Simulation summary

gas-phase reaction ZnClI → ZnI + Cl; ωB97M-V//PBE0-D3(BJ) in PySCF; enthalpy of bond dissociation at 298 K: 420.6 kJ mol⁻¹
4H-SiC in P63mc, interstitial Rh, net spin 2 μB at charge +1 and 1 μB at charge 0, in a metastable form at charge +1; HISS + one-dimensional multiphonon theory with HSE06 coupling (remark: from an extrapolated curve; such values missed their lab check badly, and real capture can be far faster); hole capture cross section by direct multiphonon emission at 300 K for the defect in charge state 0: 1.9e-19 cm²
α-PbO2-type SnO2, stress σ = 0; HSE06 on r2SCAN+rVV10 geometries (remark: the same calculation in r2SCAN+rVV10 missed its lab check; the α-PbO2-type cell's phonons weren't tested); relative energy (rutile = 0): 57.6 meV per formula unit
the gas-phase dissociative electron attachment e⁻ + TiOF2 → TiOF⁻ + F; CCSD(T)//ωB97X-D3(BJ) (remark: not checked against measurements; some of this molecule's thresholds have a large triples correction; a ground state's spin is unsure); thermochemical onset at 0 K: 5.12 eV
amorphous SiO2 with 4.1 OH per nm², etch step (*O)3Si(OH) + H2O(g) → (*O)2Si(OH)2 + *OH (H2O breaking the Si-O back bond), at a site where one Si atom starts bonded to O at 1.60, O at 1.63, O at 1.64, O at 1.64 Å, 1.45 nm² cell; r2SCAN+rVV10 (remark: one patch of a glass that a learned potential made; one site of one small amorphous model; the surface is metastable, as it has a lower form); new Si–O bond length in the product: 1.62 Å; new O–H bond length in the product: 0.97 Å
4-layer stack of H-MoTe2 in AbA BcB AbA BcB stacking, stacking order: bottom → top, anions: uppercase, doping: symmetric dual gate, carrier temperature: 300 K, geometry: fixed; rev-vdW-DF2 (remark: not checked against measurements); carrier density in layer 3 from the bottom normalized to the total of 1×10¹³ holes/cm²: 0.23; carrier density in layer 4 from the bottom normalized to the total of 1×10¹³ holes/cm²: 0.26; carrier density in layer 1 from the bottom normalized to the total of 0.3×10¹³ holes/cm²: 0.13; carrier density in layer 2 from the bottom normalized to the total of 0.3×10¹³ holes/cm²: 0.40; carrier density in layer 3 from the bottom normalized to the total of 0.3×10¹³ holes/cm²: 0.26; carrier density in layer 4 from the bottom normalized to the total of 0.3×10¹³ holes/cm²: 0.20
low-density a-InGaZnO4 model with ρ = 4.75 g·cm⁻³, Ga atom (with a share of the trapped electrons; neighbours O at 1.87, 1.89 and 1.94 Å; nearest metal In at 2.95 Å; 1.7 Å from the defect) at an O vacancy (charge 0; the missing O was bonded to 1 In, 1 Ga and 1 Zn; nearest metals In at 1.7 Å, Ga at 1.7 Å, Zn at 2.4 Å, Ga at 3.0 Å and Zn at 3.7 Å); DFT-r2SCAN (remark: a learned potential made the glass); increase in s-electron count within the atomic sphere relative to the same atom without the defect: 0.07
zincite (ZnO), Pd interstitial (Pd_i); DD-RSH-CAM; closest palladium–oxygen distance, charge state +4: 1.95 Å; closest palladium–oxygen distance, charge state +3: 1.97 Å; closest palladium–oxygen distance, charge state +2: 2.10 Å; closest palladium–oxygen distance, charge state +1: 1.98 Å; closest palladium–oxygen distance, charge state 0: 2.00 Å
amorphous HfO2 with 6.7 OH/nm², reaction MoCl5 → MoCl4* + Cl* at a full inhibitor layer of ethanol (bound by EtOH + OH* → C2H5O* + H2O; 5.9 per nm²), less one molecule per cell,, in-plane cell area 1.19 nm², pressure of the gas 10 Pa; transition-state theory on HSE06-D3(BJ)//r2SCAN+rVV10 (remark: not checked against measurements; its electronic state is in doubt; one patch of a glass that a learned potential made; with estimated vibrations); log10 of the first-order rate constant for reaction of the adsorbed species, in s⁻¹, at 400 °C: -3.5
reaction Ni(CO)4(g) + 2/3 Si3H8(g) → NiSi2(s) + 4 CO(g) + 8/3 H2(g); r2SCAN+rVV10//rev-vdW-DF2 (remark: this method missed its lab check, putting depositions too far uphill); electronic energy of reaction: 1.41 eV; Gibbs free energy of reaction at 200 °C and 1 bar partial pressure of each gas: -1.72 eV; Gibbs free energy of reaction at 300 °C and 1 bar partial pressure of each gas: -2.30 eV; Gibbs free energy of reaction at 400 °C and 1 bar partial pressure of each gas: -2.89 eV
O_i in a TiN(001)/a-Al2O3/TiN(001) stack with 5.2 extra O atoms/nm², 1.7 Å from the outermost atomic plane of the electrode at interface 1, 8.6×10¹³ cm⁻²; LAK (remark: one site in one model; the defect moves or rebonds away from this site; includes another atom's leaving its site); defect-to-electrode electron transfer (Bader charge analysis): -1.55; oxygen Bader charge: -1.32 e
Al2O3 on GaN(0001), O vacancy (charge 0; 4.8 Å into the amorphous Al2O3 from the interface at the Ga face (0001) of GaN; nearest its centre are Al at 1.5 Å, Al at 1.6 Å and Al at 1.9 Å) in a stack; PBEsol on HSE06 geometries (remark: atoms' shifts narrowly missed their lab check; one small model of the interface; the glass has partly ordered); defect-induced initial-state O 1s CLS of a single atom at 3.2 Å from the centre of the defect: 0.12 eV; defect-induced initial-state O 1s CLS of a single atom at 3.4 Å from the centre of the defect: 0.10 eV; defect-induced initial-state Al 2p CLS of a single atom at 3.4 Å from the centre of the defect: -0.04 eV; defect-induced initial-state O 1s CLS of a single atom at 3.5 Å from the centre of the defect: -0.14 eV
the gas-phase oxidative addition MoI4 + SiH4 → MoH(SiH3)I4; ωB97X-D3(BJ) (remark: a species has a lower, rearranged form); Hirshfeld charge on Mo in the product: 0.34 e
Hf-site co-substituted SrHfO3 perovskite (1 Al + 1 Nb, 8-f.u. cell), lowest arrangement found, stress-free, space group P-1, pseudocubic axes a ≤ b ≤ c, single domain at 0 K and fixed strain; DFT-PBEsol (remark: the same calculation in r2SCAN+rVV10 missed its lab check); mean zero-frequency dielectric permittivity ε(0): 41.6; εa(0): 39.3; static permittivity εb: 42.6; static dielectric constant along c: 42.8
bare Ru(0001), ordered monolayer of the phosphonic acid C8H19O3P (R-PO(OH)2 → RPO3H* + ½ H2, R = octyl); r2SCAN+rVV10 on rev-vdW-DF2 geometries (remark: this kind of calculation missed its lab check); surface density that minimises the energy per adsorbed molecule (3.17, 3.97 and 4.54 compared): 4.54 molecules/nm²
gas-phase reaction CuCp(OH2) → CuCp + H2O; ωB97M-V//PBE0-D3(BJ) (remark: this method missed its lab check); enthalpy of bond dissociation at 298 K: 77.7 kJ mol⁻¹; ΔGr at 298 K and 1 bar: 45 kJ mol⁻¹; ΔGr at 500 K and 1 bar: 20 kJ mol⁻¹; ΔGr at 700 K and 1 bar: -5 kJ mol⁻¹
the reaction CH2NH* → CHNH* + H* on Mo(111); rev-vdW-DF2 (remark: this method missed its lab check); Ea from the adsorbed reactant: 0.56 eV; apparent activation energy relative to the gas-phase reactant: -1.82 eV
2H-MoSe2, substitutional N impurity at the Se site (NSe), Δμi = 0 for all elements, relative to the elemental phases; rev-vdW-DF2 with HSE06 band edges (remark: not checked against measurements); defect formation enthalpy with the Fermi energy at midgap: 1.24 eV; most stable charge state with the Fermi level at midgap: -1 e
zinc-blende GaAs, Ga vacancy (VGa), charge -1, spin 1, about C3v symmetry, nucleus: Ga with 4 As at 2.43 to 2.48 Å, 4.58 Å from the atom with the most spin, mean of 3 alike; DFT-HSE06 (remark: probably depends on the cell's size; the isotropic part lacks core polarization); isotropic hyperfine parameter a(⁶⁹Ga): 4.77 MHz; anisotropic part (A∥ − a_iso)/2 of the ⁶⁹Ga hyperfine interaction: 1.30 MHz
zinc-blende InP in #216, substitutional Pb impurity at the In site (PbIn), defect charge of +1; DFT-r2SCAN; Pb–P interatomic distance (4 closest P neighbours): 2.62 Å; Pb–P bond-stretching force constant (4 nearest P neighbours): 5.3 eV/Å²
neutral Y atom interacting with a neutral La atom in vacuum, state: lowest found, energy reference: free atoms; scalar-relativistic CCSD(T) (remark: not checked against measurements); potential energy of interaction with the atoms 0.35 Å apart: 8426.9 eV; potential energy of interaction with the atoms 0.4 Å apart: 5780.4 eV; potential energy of interaction with the atoms 0.45 Å apart: 4148.3 eV; potential energy of interaction with the atoms 0.5 Å apart: 3077.8 eV; potential energy of interaction with the atoms 0.7 Å apart: 1034.0 eV; potential energy of interaction with the atoms 0.8 Å apart: 630.1 eV
Al in #225, freestanding nanowire (growth direction [100], diameter 1.03 nm), longitudinal transport at 300 K, 21 atoms per period, from projections onto atom-centered spheres; DFT-r2SCAN; fraction of the ballistic conductance carried by undercoordinated atoms: 76.0 %
L12 Al3Sc in #221, substitutional Ir impurity at the Sc site (IrSc); DFT-PBEsol (remark: not checked against measurements); lowest principal elastic dipole moment (positive sign: defect expands the lattice): -3.3 eV; P2, elastic dipole tensor eigenvalue with P1 ≤ P2 ≤ P3 (positive for expansion): -3.3 eV; largest eigenvalue of the defect force-dipole tensor (positive when the defect expands the lattice): 2.5 eV
Si(100)-(2×1), with one OH and one H on each dimer, and every OH on the same side of the row, band of the bend of SiH bonded to three Si (2 modes per cell) at the reacting site after the step O-H* + HfCl4 → O-HfCl3* + HCl, 1.2 nm² cell; DFT-PBEsol (remark: not checked against measurements; the product may have lower forms); absolute IR intensity A per cell (E-field perpendicular to the surface): 0.5 km/mol
uncovered (111) face of iridium, Cl atom (bonded to Ta) of intact adsorbed TaCl5, surface concentration Γ = 0.98 nm⁻²; RPBE ΔSCF on r2SCAN+rVV10 geometries (remark: its lab check passed, but had no case like this; a charge-transfer final state, so the main line may lie higher); Fermi-referenced Cl 2p3/2 XPS binding energy calibrated to a single measured peak: 197.99 eV
one fluorine atom replacing aluminum in the uppermost plane of the aluminum-terminated (001) face of theta-CuAl2, F displaced from the lattice site after relaxation; rev-vdW-DF2 (remark: metastable, as the impurity lies lower away from the site); perpendicular height of fluorine measured from the outermost atoms of the clean surface: 1.21 Å; F displacement from the ideal lattice site: 2.37 Å; d_min(F–Al): 1.84 Å; net Bader charge of F: -0.95 e; maximum displacement of the host atoms: 0.44 Å
the reaction Ru(PF3)3* → Ru(PF3)2* + PF3* on Al-terminated RuAl(100); optB88-vdW//rev-vdW-DF2 (remark: this method puts whole depositions too far uphill; an adsorbate has partly split); surface reaction energy ΔE, each adsorbate in its own cell: -0.32 eV
the aqueous cleavage of the Al-O bond of Al(OH)2(H2O)-OSi(OH)3 (a cluster model of a silicate of Al) by oxalic acid, 3 further explicit waters, etchant at 1 mol/L, a path on which the metal first binds the new group; LC-ωPBE-D3(BJ)/SMD//B3LYP-D4 (remark: this method missed its lab check; includes the metal's uptake of water; the metal may hold too few waters; forms with a further bridge, which can be much lower, were left out); ΔGRC relative to isolated reactants (T = 25 °C): -13.0 kJ mol⁻¹; Gibbs free energy of the first transition state (Al-O bond formation) relative to the separated reactants at 25 °C: 9.4 kJ mol⁻¹; ΔG(INT1) at 25 °C relative to separated reactants (scissile bond intact, incoming non-water ligand coordinated to the metal): -46.2 kJ mol⁻¹; ΔG‡(TS2) with respect to the separated reactants for Al–O bond formation at 25 °C: -20.3 kJ mol⁻¹; Gibbs free energy of the second intermediate (bond intact, new non-water ligand on the metal) relative to the separated reactants at 25 °C: -92.7 kJ mol⁻¹; TS3 free energy referenced to the free reactants (H transfer, 25 °C): -51.9 kJ mol⁻¹
intermediate state in Si-O bond cleavage by NH2O⁻(aq) in SiO2 represented by the cluster Si(OH)2F-OSiH3, 3 further explicit waters, etchant at 1 mol/L, associative path; at this point: adduct; B3LYP-D4/C-PCM; Si(central)–O(leaving) bond length: 1.668 Å
aqueous half-reaction [SeO2(OH)2] + 2 H⁺ + 2 e⁻ ⇌ [SeO(OH)2] + H2O; r2SCAN-D4/SMD//B3LYP-D4 with no outer waters (remark: the same calculation in ωB97M-V/SMD missed its lab check; the method's mean absolute error on like measurements is 0.26 V); standard reduction potential E° versus the standard hydrogen electrode: 1.12 V
TiAlN2 in #141, vacancy-assisted Si migration, ordered alloy, substitutional on the N site, paired with a N vacancy; HSE06 on r2SCAN geometries (remark: not checked against measurements; a hybrid on so coarse a k-mesh is unreliable in a metal; activation energies built on it missed their lab check); Em (3D): 3.52 eV
gas-phase dissociative ionization e⁻ + AsCl2(OEt) → AsCl2⁺ + OEt + 2 e⁻; r2SCAN-D4//ωB97X-D3(BJ) (remark: not checked against measurements; a structure keeps a stray imaginary mode); thermochemical onset at 0 K: 11.63 eV